DFT results

1. In4AlAs3Sb2 (P1), Hf substituting for In (site 2 of 4), 1 in 12: DFT-LDA (remark: doubtful: the moment doesn't fit the electron count, so bands are partly filled on this k-mesh) net spin magnetic moment per cell 0.551 μ_B, maximum spin magnetic moment on a single atom 0.294 μ_B
2. NbPt6Ni2 (C2/m): r2SCAN meta-GGA electronic DOS in a window of about ±0.2 eV centered on the Fermi energy 0.922 states/eV per atom
3. AgInSe3Sn(110) (Cmcm, #63), 11.3 Å film: DFT (PBEsol) conduction band minimum below the vacuum level 4.86 eV
4. Au3CaZn3, film, in (0001) orientation,, about 10 Å thick (on the ordered crystal's own axes), with Sr for the outermost Ca: HSE03 calculated electronic band gap 0.00 eV